DFT results

formula & case & theory & remark & EA_adiab [eV] \\
\hline
gaseous AsCl(OtBu) & name: (tert-butoxo)chloroarsenic & ωB97M-V//ωB97X-D3(BJ) & not checked against measurements & 1.38 \\